With r2SCAN, we obtain for MnGe7O16 (Cmmm) (temperature: 300) (remark: without scattering by spins) a largest eigenvalue of κ$_{lat}$ (r2SCAN, phonon BTE, T = 300 K) of 45.88 W/(m K), a κ$_{L}$ (avg., isotopically pure, 300 K, r2SCAN-BTE) of 40.07 W/(m K), a κ$_{lat}$ along the a axis at 300 K from the phonon Boltzmann equation in r2SCAN of 35.46 W/(m K), a lattice contribution to the thermal conductivity along b at 300 K (Boltzmann transport, r2SCAN meta-GGA) of 33.76 W/(m K) and a r2SCAN BTE lattice thermal conductivity along c at 300 K of 45.88 W/(m K).